H5As3O10 (P-1), (111) surface, ending in H over half a plane of O, half a plane of O and O by r²SCAN+rVV10 => outer atoms move out from slab middle (H) -0.63 Å